First-principles data

[DFT-r2SCAN] tetragonal Ti4MoCu3 [P4/mmm], -1.6% axial strain in the [100] direction: N(E) within ~0.2 eV of EF = 0.786 states/eV per atom, spin polarization near the Fermi level = 1.89 %, largest on-site spin moment = 0.756 Bohr magnetons, strain energy = 1.736 meV/atom, axial stress under uniaxial loading (tensile positive) = -1.896 GPa
[SevenNet-0 (machine-learned potential)] rhombohedral LaCdPS [R-3m]: E_f = -1.23 eV/atom
[LAK] tetragonal CaSc2Pt3 [P4/mmm]: N(E) within ~0.2 eV of EF = 0.512 states/eV per atom
[rev-vdW-DF2] H3Se2 [P1], at 2 GPa: me* = 0.33 m₀
[PBEsol+SOC] trigonal Zn3PrBi2 [P-3m1]: N(E) within ~0.2 eV of EF = 1.448 states/eV per atom, largest on-site spin moment = 2.056 Bohr magnetons, largest magnitude of the atomic orbital moment μL = 2.126 Bohr magnetons
[DFT-HSE06] tetragonal Cs2TlCl5 [I4mm], +1.5% axial strain in the [110] direction: me* = 0.72 m₀
[DFT-PBEsol] Hg2MgSTe2 [I-4m2], -1% biaxial strain in the (110) plane: cell volume per atom = 30.8 A^3/atom
[EAM (force field)] Ta2W4Mo [R-3m] (remark: without LO-TO splitting): maximum zone-center phonon frequency (no LO-TO splitting) = 218 cm^-1
[DFT (LDA)] tetragonal CoPd2PtNi4 [P4/mmm]: cell volume per atom = 11.8 A^3/atom
[DFT-PBEsol] trigonal Al2PSb [P3m1]: E_f = -0.26 eV/atom
[rev-vdW-DF2] AuHSe [P-1]: E_f = 0.10 eV/atom
[MACE-MPA-0 (machine-learned potential)] cubic Pt7Ag [Fm-3m] (remark: without LO-TO splitting): maximum zone-center phonon frequency (no LO-TO splitting) = 197 cm^-1
[AM05] RuSn8 [P-62m]: N(E) within ~0.2 eV of EF = 0.536 states/eV per atom
[HSE06+D3] monoclinic C7H4Cl2O [P21], +3% equibiaxial strain in (001), other strain components zero (remark: doubtful): orientationally averaged effective hole mass (harmonic average) = 3.417 m₀
[SCAN] CsHgScF6 [P312] (remark: doubtful: it includes the strain energy of another functional's geometry): E_f = -3.08 eV/atom
[DFT-PBEsol] monoclinic cadmium metasilicate, +2% axial strain in the [010] direction (remark: doubtful): orientationally averaged effective hole mass (harmonic average) = 2.975 m₀
[DFT-HSE06] Sn2Hg2SeTe3 [R-3m], on the lattice of Pb2Hg2SeTe3: computed bandgap energy = 0.00 eV
[MACE-MPA-0 (machine-learned potential)] tetragonal Mn2FeGe [P4/mmm]: compression modulus = 121 GPa
[vdW-DF-C09] MoWAl6 [C2/m]: N(E) within ~0.2 eV of EF = 0.648 states/eV per atom, spin polarization near the Fermi level = -1.73 %, largest on-site spin moment = 0.209 Bohr magnetons
[DFT-r2SCAN] rhombohedral In2Ga5Bi7 [R3m]: ρ = 7.144 g/cm³, avg. NN distance rNN = 2.781 Å, lattice parameter along the a axis = 4.576 Å, c-axis length = 78.50 Å, average nearest-neighbor distance at the 4-coordinate Bi site = 2.804 Å
[DFT-PBEsol] orthorhombic LaZr2Si [Cmcm]: cell volume per atom = 23.5 A^3/atom
[optB88-vdW] orthorhombic NbPdSi [Pnma], -2.4% (010) biaxial strain (remark: doubtful: the average over energy may be far from the value at the Fermi level itself, and can even change the other way): N(E) within ~0.4 eV of EF = 0.575 states/eV per atom
[r²SCAN+rVV10] monoclinic Bi2GaSbTe6 [Pm], Pm configuration, 30% heteroatomic pairs: cell volume per atom = 32.7 A^3/atom
[DFT-PBEsol] L21 FeCo2Ga: θD from the mean sound velocity = 486.5 K